Calculated properties

| formula | case | functional | remark | reaction energy ΔE of the surface conversion [eV] |
|---|---|---|---|---|
| clean TiO$_{2}$(110) (rutile) | reaction Ti* + SnCl4(g) → [1 Sn in Ti's place]* + TiCl4(g) at a top Ti atom (originally bonded to 5 O), lateral cell area of 1.15 nm² | ωB97M-V//r2SCAN+rVV10 | not checked against measurements; sensitive to the slab's thickness | 1.37 |